First-principles data

Crystal	Space group	Functional	Hole mass along the a-axis [m_e]	Effective mass of holes in the b direction [m_e]	mh* (∥ c) [m_e]
Ag3BaF6	Cmmm	DFT (r2SCAN)	2.2	23	27